Calculated properties

| Crystal | Space group | Case | Theory | Result |
|---|---|---|---|---|
| YVS<sub>4</sub> | I4<sub>1</sub>/a, no. 88 | - | DFT (r2SCAN) | wavenumber of the lowest-lying optical phonon at the Brillouin zone centre (negative if imaginary) 73.76 cm-1 |
| SrTiPt<sub>2</sub>Ga | I-4m2, no. 119 | - | HISS | wavenumber of the lowest-lying optical phonon at the Brillouin zone centre (negative if imaginary) 96.45 cm-1 |
| LuMoO<sub>4</sub>Br | P-1, no. 2 | uniaxial strain ε = -1.6% along [001] | PET-OMAD-S (machine-learned potential) | wavenumber of the lowest-lying optical phonon at the Brillouin zone centre (negative if imaginary) 53.86 cm-1 |
| CdSn4Te5 | I4/mmm | - | DFT (r2SCAN) | wavenumber of the lowest-lying optical phonon at the Brillouin zone centre (negative if imaginary) -27.79 cm-1 |
| ilmenite-type ZnSnO<sub>3</sub> | R-3, no. 148 | - | DFT-LDA | wavenumber of the lowest-lying optical phonon at the Brillouin zone centre (negative if imaginary) 126.1 cm-1 |
| Cu<sub>2</sub>ZnSiO<sub>4</sub> | C2/m, no. 12 | - | PET-MAD-S 1.6 (machine-learned potential) | wavenumber of the lowest-lying optical phonon at the Brillouin zone centre (negative if imaginary) 114.2 cm-1; orientation-averaged phonon thermal conductivity at 300 K 11.79 W/(m K); mean κ<sub>lat</sub> of the monoisotopic crystal at T = 300 K 12.04 W/(m K) |
| Cs<sub>2</sub>PdH<sub>4</sub> | P4<sub>2</sub>/mnm, no. 136 | under uniaxial strain of +3.6% in the [001] direction, other dimensions fixed | DFT (r2SCAN) | wavenumber of the lowest-lying optical phonon at the Brillouin zone centre (negative if imaginary) 30.71 cm-1; mean high-frequency relative permittivity 2.728; n<sub>avg</sub> (long-wavelength limit, mean over directions) 1.652; signed birefringence (n<sub>ε</sub> − n<sub>ω</sub>) 0.018 |
| Ag4Zn2InGa | Cmmm | - | PET-MAD-S 1.6 (machine-learned potential) | wavenumber of the lowest-lying optical phonon at the Brillouin zone centre (negative if imaginary) 39.68 cm-1 |
| ZrVGa | I4/mmm, no. 139 | fixed ZrVSn cell | DFT (PBEsol) | wavenumber of the lowest-lying optical phonon at the Brillouin zone centre (negative if imaginary) 92.19 cm-1 |
| YZrAl<sub>6</sub> | P-6m2, no. 187 | - | PET-OMat-S (machine-learned potential) | wavenumber of the lowest-lying optical phonon at the Brillouin zone centre (negative if imaginary) 130.6 cm-1 |
| BeZn3Te4 | P-43m | -0.75% biaxial strain in the (111) plane | DFT (PBEsol) | wavenumber of the lowest-lying optical phonon at the Brillouin zone centre (negative if imaginary) 58.11 cm-1; mean high-frequency relative permittivity 8.597; n<sub>avg</sub> (long-wavelength limit, mean over directions) 2.932; signed birefringence (n<sub>ε</sub> − n<sub>ω</sub>) 0.015 |
| SnS<sub>2</sub> | Ibam, no. 72 | - | r2SCAN+D3(BJ) | wavenumber of the lowest-lying optical phonon at the Brillouin zone centre (negative if imaginary) 63.50 cm-1 |
| Co3Si | Pm-3m | +1.5% biaxial strain in the (111) plane | AM05 | wavenumber of the lowest-lying optical phonon at the Brillouin zone centre (negative if imaginary) 188.5 cm-1 |
| Zr<sub>2</sub>BiSb | R3m, no. 160 | uniaxial strain ε = -0.75% along [0001] | DFT (r2SCAN) | wavenumber of the lowest-lying optical phonon at the Brillouin zone centre (negative if imaginary) 105.9 cm-1 |
| RbCaSbI<sub>6</sub> | P312, no. 149 | -0.75% biaxial strain parallel to (0001) | SG4 | wavenumber of the lowest-lying optical phonon at the Brillouin zone centre (negative if imaginary) 15.58 cm-1 |
| Ti<sub>2</sub>W | I4/mmm, no. 139 | -1.5% biaxial strain parallel to (001) | DFT (PBEsol) | wavenumber of the lowest-lying optical phonon at the Brillouin zone centre (negative if imaginary) 179.6 cm-1 |